Task: estimate the PBEsol result for CdBa₂TeO₆ (space group R3̄, No. 148) ((0001) in-plane biaxial strain of +1.2%).
Answer: static dielectric constant 19.0

Q: What does PBEsol give for Bi₂GeO₅ (space group Cmc2₁, No. 36) ((100) in-plane biaxial strain of +1.5%)?
A: The static dielectric constant is 31.5.

Q: What does PBEsol give for delafossite CuYO₂ (space group R3̄m, No. 166)?
A: The static dielectric constant is 10.9.

Q: What does r2SCAN give for CdZnSr₂O₂Se₂ (space group Cm, No. 8) (using the Sr₂ZnCdO₂Te₂ cell parameters)?
A: The static dielectric constant is 14.2.

Q: What does PBEsol give for ZnCaF₄ (space group I4₁/a, No. 88)?
A: The static dielectric constant is 12.7.

Q: What does PBEsol give for In₂Ba₂O₅ (space group I4̄2m, No. 121)?
A: The static dielectric constant is 16.2.

Q: What does r2SCAN+D4 give for K2O (space group Pnma)?
A: The static dielectric constant is 10.8.
As measured, K2O (Fm-3m) has a static permittivity of 16 (at 450 MHz).

Task: estimate the PBEsol result for Cs₃TeO₄F (space group P4̄3m, No. 215) ((111) in-plane biaxial strain of -1.5%).
Answer: static dielectric constant 7.9